Ba2I2MgS2 (space group I4/mmm), (100) slab, film thickness 9.9 Å / WC / electron affinity χ 2.28 eV
A-type O3Y2, Ag_Y defect, 1 of 12 replaced / r2SCAN meta-GGA / cell parameter a 3.647 Å / c-axis length 5.870 Å / doped-site bond distance d_avg, averaged over the 7 nearest neighbours 2.432 Å / volumetric strain based on volume per atom -0.117 %